{"compound": "Sc7Cl12", "space_group": "R3", "method": "DFT-r2SCAN", "elastic stiffness constant C15 [GPa]": 1.6}
{"compound": "LaMn6Al6", "space_group": "Imm2", "method": "DFT-r2SCAN", "elastic stiffness constant C44 [GPa]": 70.5, "elastic stiffness constant C55 [GPa]": 67.5, "elastic stiffness constant C66 [GPa]": 63.1}
{"compound": "montroydite (HgO)", "space_group": "Pnma", "method": "r2SCAN+rVV10", "elastic stiffness constant C11 [GPa]": 137, "elastic stiffness constant C12 [GPa]": 35.9, "elastic stiffness constant C13 [GPa]": 55.4, "elastic stiffness constant C22 [GPa]": 63.7, "elastic stiffness constant C23 [GPa]": 26.7, "elastic stiffness constant C33 [GPa]": 74.1}
{"compound": "ScPt2Si", "space_group": "Cmcm", "method": "DFT-r2SCAN", "elastic stiffness constant C11 [GPa]": 240, "elastic stiffness constant C12 [GPa]": 165, "elastic stiffness constant C13 [GPa]": 143, "elastic stiffness constant C22 [GPa]": 264, "elastic stiffness constant C23 [GPa]": 93.5, "elastic stiffness constant C33 [GPa]": 409}